Calculated properties

TaW [Cmmm]
functional: PET-MAD-S 1.6 (machine-learned potential)
E$_{form}$: -0.1 eV atom⁻¹

GeSiCSn [P3m1, #156], neutral Sn vacancy defect (VSn) (site 1 of 3), relative to the pure elements, supercell of 36 atoms
functional: SCAN
remark: doubtful: it includes the strain energy of another functional's geometry
formation energy E$_f$: 3.9 eV

delta-molybdenum mononitride [P6$_3$mc, #186], neutral N vacancy defect (VN) (site 2 of 2), supercell size: 32 atoms
functional: GGA-PBE
density of electronic states g(E) within roughly 0.4 eV on either side of the Fermi level: 0.446 states/eV per atom

ordered Hf$_{0.75}$Ti$_{0.25}$O$_2$ [I$\bar{4}$2m, #121], neutral Hf vacancy defect (VHf) (8-fold site), supercell size: 24 atoms
functional: GGA-PBEsol
remark: doubtful: the moment doesn't fit the electron count, so bands are partly filled on this k-mesh
theoretical maximum gap around the Fermi energy: 2.803 eV
theoretical HOMO-LUMO gap: 0.000 eV